DFT results

## Tl2SnAs2S6 (space group P-3)
r2SCAN+rVV10 and r2SCAN results
Fröhlich polaron constant α of conduction electrons: 1.19
electron polaron binding energy: 24 meV
polaron-renormalized electron effective mass: 0.46 m₀
Frohlich coupling strength for holes: 2.19
Eb (hole polaron): 45 meV
effective mass of the hole polaron: 1.8 m₀

## Al3B4EuO12 (space group No. 5)
r2SCAN results
√⟨u_a²⟩ of Eu at 298 K: 0.076 Å
√⟨u_b²⟩ of Eu at 298 K: 0.080 Å
rms thermal displacement of Eu atoms parallel to c at 298 K: 0.072 Å
√⟨u_a²⟩ of Al at 298 K: 0.060 Å
√⟨u_b²⟩ of Al at 298 K: 0.058 Å
rms thermal displacement of Al atoms parallel to c at 298 K: 0.061 Å